DFT results

Crystal; System; Functional; Remark; Log10 of the reaction probability per collision from the gas (300 °C, if the layer doesn't block it)
splitting of Al(CH₃)₃* into Al(CH₃)₂* and CH₃* on the (110) face of molybdenum with preadsorbed bromine at 5.3 × 10¹⁴ cm⁻²; supercell area of 1.12 nm²; harmonic transition-state theory on RPBE//rev-vdW-DF2; "the layer rearranges into a higher form than its reference, and a lower one may exist; may be too fast, as any rise to the separated fragments isn't counted"; -14.1
CH₃OH(ad) → CH₃O(ad) + H(ad) on EtCp/Ru(0001) (EtCp precoverage 1.3 × 10¹⁴ cm⁻²); supercell area of 1.59 nm²; harmonic transition-state theory on rev-vdW-DF2; "this method missed its lab check on clean surfaces' barriers; any barrier to entering the layer is left out"; -1.3
*CH₃CH(CH₃)OH → *CH₃CH(CH₂)OH + *H on CO*-precovered Rh(111), 9.9 CO* nm⁻²; supercell area of 1.01 nm²; harmonic transition-state theory on r2SCAN+rVV10//rev-vdW-DF2; "the same calculation in rev-vdW-DF2 missed its lab check on clean surfaces' barriers; any barrier to entering the layer is left out; the slab's lower magnetic state isn't used; may be too fast, as any rise to the separated fragments isn't counted"; -2.2